First-principles data

Within r2SCAN on HSE06 geometries, substitutional gold paired with substitutional antimony in diamond cubic elemental silicon in Fd-3m, No. 227 (charge 0, spin 1, about C3v symmetry, nucleus: Si with 4 Si at 2.36 Å, 7.69 Å from the atom with the most spin, mean of 6 alike) (remark: the ground state is unsure; the isotropic part lacks core polarization) is found to have an isotropic ²⁹Si hyperfine coupling a of -4.74 MHz and an axial ²⁹Si hyperfine coupling b (A∥ = a + 2b) of -1.03 MHz.
Cl on C's site next to Si on C's site in 4H-SiC in P63mc (4H polytype, charge +2, spin 1/2, on the hexagonal site of C and the quasi-cubic site of C, about Cs symmetry, nucleus: Si with 4 C at 1.88 to 1.92 Å and 1 Si at 2.62 Å, 2.62 Å from the atom with the most spin) was studied in PBEsol on HSE06 geometries (remark: the isotropic part lacks core polarization), where its isotropic ²⁹Si hyperfine coupling a equals -1.35 MHz and its axial ²⁹Si hyperfine coupling b (A∥ = a + 2b) equals -1.50 MHz.